r²SCAN run on TaFeSn (space group F-43m), (110) surface finished: work function Φ = 4.52 eV
r²SCAN run on (321) Zn₄Ni surface (space group Im-3m, No. 229), spin-paired calculation finished: work function Φ = 4.29 eV
r2SCAN+rVV10 run on (0001) Pd₂Re surface (space group P-3m1, No. 164) finished: work function Φ = 4.38 eV
r²SCAN run on (100) Co₂MnAs surface (space group Fm-3m, No. 225) finished: work function Φ = 4.86 eV
r²SCAN run on (111) cubic antiperovskite ZnNi₃N surface, spin-paired calculation finished: work function Φ = 5.27 eV
r²SCAN run on (120) Zn₃Ni₂La surface (space group Amm2, No. 38), spin-paired calculation finished: work function Φ = 3.48 eV
r²SCAN run on (001) HfGeSi surface (space group Cmcm, No. 63) finished: work function Φ = 4.23 eV
r²SCAN run on (105) Tc₂SmSi₂ surface (space group I4/mmm, No. 139) finished: work function Φ = 3.77 eV
r²SCAN run on (10-13) Pt₃Pa surface (space group P6₃/mmc, No. 194) finished: work function Φ = 3.97 eV
r²SCAN run on (20-21) Al₃Pd₂Sm surface (space group P6/mmm, No. 191) finished: work function Φ = 3.96 eV
PBEsol run on (310) ZnReTa₂ surface (space group Fm-3m, No. 225) finished: work function Φ = 4.37 eV
r²SCAN run on lautite (CuAsS) (space group Pnma), (011) surface finished: work function Φ = 5.08 eV
r²SCAN run on Zr2WC3 (space group C2/m), (10-1) surface finished: work function Φ = 3.32 eV
r²SCAN run on (411) RuNi₈ surface (space group I4/mmm, No. 139) finished: work function Φ = 4.66 eV
r²SCAN run on (0001) Ru₃TcO surface (space group P-3m1, No. 164) finished: work function Φ = 7.00 eV
r²SCAN run on Sr5Ge3 (space group I4/mcm), (001) surface finished: work function Φ = 3.55 eV
LDA run on (110) CrMoB₂ surface (space group I4₁md, No. 109), spin-paired calculation finished: work function Φ = 5.11 eV
r²SCAN run on (101) RhCoSc₂Ge₂ surface (space group P2₁/m, No. 11) finished: work function Φ = 3.50 eV
PBEsol run on (100) Mo₄KO₆ surface (space group P4/mbm, No. 127) finished: work function Φ = 5.01 eV
r2SCAN+rVV10 run on (001) ordered InTe₀.₇₅Se₀.₂₅ surface (space group P2/c, No. 13) finished: work function Φ = 4.11 eV
r²SCAN run on LuSc2WRu4 (space group P4/mmm), (101) surface finished: work function Φ = 3.76 eV
r²SCAN run on (100) Zn₂PbAg₃O₆ surface (space group C2/m, No. 12) finished: work function Φ = 5.84 eV
r²SCAN run on Ag7Au2 (space group P-31m), (2-1-12) surface finished: work function Φ = 4.40 eV
r2SCAN+rVV10 run on (010) Ru₄YCs₃Si₂P₂ surface (space group Cmcm, No. 63), another termination finished: work function Φ = 2.26 eV